Calculations on free carriers (electrons) in monoclinic U$_{2}$K$_{2}$O$_{7}$ (space group P2$_{1}$/c, monoclinic) with HSE06 with spin–orbit coupling yield a S (300 K, doping 1e+21 cm⁻³) of -73 μV/K.

Calculations on p-type carriers in triclinic ordered Ba$_{0.5}$Ca$_{0.5}$O$_{2}$ (space group P$\bar{1}$, triclinic) with HSE06 with spin–orbit coupling yield a S (300 K, doping 1e+18 cm⁻³) of 734 μV/K, a S (300 K, doping 1e+19 cm⁻³) of 536 μV/K, a S (300 K, doping 1e+20 cm⁻³) of 341 μV/K and a S (300 K, doping 1e+21 cm⁻³) of 164 μV/K.

With r2SCAN with spin–orbit coupling, we obtain for free carriers (electrons) in monoclinic Mg$_{2}$Sr$_{2}$P$_{3}$ (space group C2/m, monoclinic) (remark: The undoped crystal's own electrons and holes change the coefficient by 10 μV/K or more up to 10¹⁹ per cm³ at 900 K, and the second set's often at heavier doping and lower temperature too. Those values hang on the gap, and on giving electrons and holes the same relaxation time. r2SCAN usually makes a gap too narrow. HSE06 gives these bands a gap of 1.10 eV) a S (300 K, doping 1e+21 cm⁻³) of -9 μV/K.

With r2SCAN with spin–orbit coupling, we obtain for electrons in ZnS (space group P3m1) a S (300 K, doping 1e+18 cm⁻³) of -282 μV/K, a S (300 K, doping 1e+19 cm⁻³) of -110 μV/K and a S (300 K, doping 1e+20 cm⁻³) of -30 μV/K.

With HSE06 with spin–orbit coupling, we obtain for p-type carriers in tetragonal NH$_{4}$GaF$_{4}$ (space group I4/mcm, tetragonal) a S (300 K, doping 1e+18 cm⁻³) of 618 μV/K, a S (300 K, doping 1e+19 cm⁻³) of 421 μV/K and a S (300 K, doping 1e+20 cm⁻³) of 234 μV/K.

With r2SCAN with spin–orbit coupling, we obtain for holes in Bi2Te2O5(TeO3)2 (space group P21/c) (remark: The holes are so heavy that they may hop rather than move in bands, which the calculation assumes) a S (300 K, doping 1e+18 cm⁻³) of 680 μV/K, a S (300 K, doping 1e+19 cm⁻³) of 481 μV/K, a S (300 K, doping 1e+20 cm⁻³) of 284 μV/K and a S (300 K, doping 1e+21 cm⁻³) of 94 μV/K.

Calculations on holes in CdIn4As4Se (space group R3m) with r2SCAN with spin–orbit coupling (remark: The undoped crystal's own electrons and holes change the coefficient by 10 μV/K or more up to 10¹⁸ per cm³ at 300 K, up to 10¹⁹ at 600 K and up to 10²⁰ at 900 K, and the second set's often at heavier doping and lower temperature too. Those values, of which some even have their sign reversed, hang on the gap, and on giving electrons and holes the same relaxation time. r2SCAN usually makes a gap too narrow. HSE06 gives these bands a gap of 0.35 eV) yield a S (300 K, doping 1e+19 cm⁻³) of 164 μV/K.

With r2SCAN with spin–orbit coupling, we obtain for free carriers (electrons) in orthorhombic ordered Sn$_{0.5}$Ge$_{0.5}$Te (space group Pnma, orthorhombic) (remark: The undoped crystal's own electrons and holes change the coefficient by 10 μV/K or more up to 10¹⁸ per cm³ at 300 K, up to 10¹⁹ at 600 K and up to 10²⁰ at 900 K, and the second set's often at heavier doping and lower temperature too. Those values hang on the gap, and on giving electrons and holes the same relaxation time. r2SCAN usually makes a gap too narrow. HSE06 gives these bands a gap of 0.47 eV) a S (300 K, doping 1e+18 cm⁻³) of -427 μV/K, a S (300 K, doping 1e+19 cm⁻³) of -264 μV/K, a S (300 K, doping 1e+20 cm⁻³) of -98 μV/K and a S (300 K, doping 1e+21 cm⁻³) of -35 μV/K.

With HSE06 with spin–orbit coupling, we obtain for free carriers (electrons) in rhombohedral NiFeTi$_{2}$Sb$_{2}$ (space group R3m, rhombohedral) a S (300 K, doping 1e+18 cm⁻³) of -734 μV/K, a S (300 K, doping 1e+19 cm⁻³) of -536 μV/K, a S (300 K, doping 1e+20 cm⁻³) of -340 μV/K and a S (300 K, doping 1e+21 cm⁻³) of -163 μV/K.

Calculations on free carriers (electrons) in orthorhombic CsTeF$_{5}$ (space group Pnma, orthorhombic) with r2SCAN with spin–orbit coupling yield a S (300 K, doping 1e+21 cm⁻³) of -35 μV/K.

With HSE06 with spin–orbit coupling, we obtain for free carriers (electrons) in rhombohedral As$_{2}$Se$_{2}$S (space group R$\bar{3}$m, rhombohedral) a S (300 K, doping 1e+21 cm⁻³) of -37 μV/K.

With HSE06 with spin–orbit coupling, we obtain for p-type carriers in rhombohedral Pb$_{3}$Li$_{8}$ (space group R$\bar{3}$m, rhombohedral) a S (300 K, doping 1e+21 cm⁻³) of 3 μV/K.